Simulation summary

Task: estimate the r2SCAN result for Ba3Au2Al4 [No. 12].
Answer: L* value 76, CIELAB a* 0.00, CIELAB b* 6 and C* (CIELAB color) 6

Q: What does r2SCAN+rVV10 give for Sr2Pd3AuBi4 [P-4m2]?
A: The L* value is 72, the CIELAB a* is 6, the CIELAB b* is 4 and the C* (CIELAB color) is 7.

Task: estimate the r2SCAN result for ZrNb2Si2 [No. 127].
Answer: L* value 77, CIELAB a* 0.00, CIELAB b* 3 and C* (CIELAB color) 3

Q: What does r2SCAN give for ScZr2Ru5Si2 [No. 127]?
A: The L* value is 78, the CIELAB a* is 1, the CIELAB b* is 3 and the C* (CIELAB color) is 3.